Simulation summary

Q: What does r2SCAN give for trigonal Pd2AuSnSb in P3m1?
A: The lattice constant a is 4.490 Å and the lattice parameter c is 5.681 Å.

Task: estimate the PET-OMat-S (machine-learned potential) result for orthorhombic Pt5PdCo4Ni2 in Imm2.
Answer: compression modulus 171 GPa

Task: estimate the GAM result for monoclinic Mg2YGa4(001) in C2/c (8.7 Å film).
Answer: vacuum work function 3.72 eV

Task: estimate the HSEsol result for hexagonal AuBi in P63/mmc.
Answer: average volume per atom 24.7 A^3/atom

Q: What does PET-OMat-S (machine-learned potential) give for tetragonal MnSn4Te5 in I4 (remark: not the ground state)?
A: The compression modulus is 33 GPa.

Task: estimate the r2SCAN result for the (110) surface of Zr3Ti2Zn in P4/mmm (8.6 Å film).
Answer: surface energy 1.62 J m⁻²

Task: estimate the PBEsol result for a (110)-cut slab of Mg8La (about 14 Å thick ({100} on the underlying cubic axes)).
Answer: lattice constant a 4.788 Å, lattice parameter b 13.55 Å, average distance from each atom to its closest neighbor 3.150 Å and vertical distance between the top and bottom atoms 11.52 Å

Q: What does HSE06 give for triclinic Ba10Sr5O13Br2 in P1 (far pair)?
A: The calculated max. energy gap near EF is 3.534 eV and the calculated gap between the highest occupied and lowest unoccupied levels is 0.000 eV.